With TASK, we obtain for a 2D sheet of BSe (space group R3m, No. 160) (1-layer) an IP of 5.7 eV. Calculations on MgZrN2(110) (space group I4_1/amd, No. 141) (7.9 Å thick film) with HISS yield an IP of 4.5 eV. With TM, we obtain for the (010) surface of MgAuBiTe3 (space group P21/m) (8.8 Å film) an IP of 5.2 eV. Calculations on the (100) surface of HfAsP (space group P4/nmm) (3.6 Å film) with r²SCAN+SOC yield an IP of 5.2 eV. With HISS, we obtain for YCuOSe(100) (space group P4/nmm, No. 129) (7.7 Å thick film) an IP of 4.4 eV. With DFT (LDA), we obtain for NaLiTe(010) (space group Pnma, No. 62) (4.6 Å thick film) an IP of 4.5 eV. Calculations on BaSe2S(100) (space group P-42_1m, No. 113) (10.6 Å thick film) with HSE03 yield an IP of 5.4 eV. With DFT-r2SCAN, we obtain for HgGeSe(100) (space group Pmn2_1, No. 31) (7.8 Å thick film) an IP of 5.0 eV. With HSEsol, we obtain for the (010) surface of BaBi2O6 (space group Fddd) (6.1 Å film) an IP of 7.4 eV. With r²SCAN+D3(BJ), we obtain for La2AgP2O(110) (space group C2/m, No. 12) (8.0 Å thick film) an IP of 3.2 eV. Calculations on the (11-20) surface of BaBePH (space group P3m1) (13.9 Å film) with DFT-PBEsol yield an IP of 3.8 eV. Calculations on BeAg2SnSe4(100) (space group I-4, No. 82) (8.8 Å thick film) with DFT-PBEsol yield an IP of 4.8 eV. With vdW-DF3-opt2, we obtain for the (100) surface of Cd2Zn3S5 (space group C2) (17.6 Å film) an IP of 5.8 eV. With revTPSS, we obtain for the (110) surface of ZnMoO4 (space group P2/c) (10.8 Å film) an IP of 8.0 eV. With HSE12s, we obtain for ordered HgSe0.5Te0.5(010) (space group Pmn2_1, No. 31) (9.0 Å thick film) an IP of 5.5 eV. Calculations on a neutral Mg vacancy defect in a sheet of MgSn3O4 (calculated in a cell of 32 atoms) with DFT (LDA) (remark: doubtful) yield an IP of 5.2 eV. Calculations on the (110) surface of Rb2IrO2F4 (space group C2/m) (20.7 Å film) with DFT-r2SCAN yield an IP of 4.4 eV. With BLYP, we obtain for Ba2Ag2S2Se(001) (space group C2/m, No. 12) (17.8 Å thick film) an IP of 4.1 eV. With r²SCAN+rVV10, we obtain for a 2D sheet of BaV2F12 (space group P1, No. 1) (2L) an IP of 10.4 eV. Calculations on CuAsSe(100) (space group Pnma, No. 62) (5.8 Å thick film) with DFT-HSE06 yield an IP of 4.9 eV. With HSE06+D3, we obtain for a 2D sheet of AgInP2Se6 (space group P-31c, No. 163) (4L) an IP of 6.1 eV. Calculations on TlGeSbBr6(11-20) (space group P312, No. 149) (14.3 Å thick film) with HISS yield an IP of 6.9 eV. Calculations on CdZn2S2Te(11-20) (space group P3m1, No. 156) (6.1 Å thick film) with HISS yield an IP of 6.4 eV. Calculations on a slab model of the (001) surface of BiAlO3 (film thickness ~10 Å, plane indexed on the ordered lattice, Ga replacing the outermost Bi atoms) with DFT-HSE06 yield an IP of 5.9 eV. Calculations on CuGe2As3(100) (space group Imm2, No. 44) (4.0 Å thick film) with DFT-HSE06 yield an IP of 5.1 eV. With DFT-r2SCAN, we obtain for ordered Sn0.5Ge0.5(100) (space group P2_1, No. 4) (12.6 Å film with H-terminated surfaces) an IP of 4.9 eV. With HSEsol, we obtain for a 2D sheet of BiSb3S2Te4 (space group Pm, No. 6) (1-layer) (remark: doubtful) an IP of 5.4 eV. With DFT-HSE06, we obtain for a 2D sheet of InAlS3 an IP of 7.6 eV. With DFT-PBEsol, we obtain for the (010) surface of Sr2CaP4 (space group Fdd2) (8.6 Å film) an IP of 3.2 eV. With rVV10, we obtain for a 2D sheet of YBr3 (space group R-3, No. 148) (4L) an IP of 7.4 eV. Calculations on Rb2SnZn2Te4(010) (space group C2/m, No. 12) (8.9 Å thick film) with HISS+SOC yield an IP of 4.5 eV. With HSEsol, we obtain for V2Ti2O7(010) (space group P-1, No. 2) (10.0 Å thick film) an IP of 6.9 eV.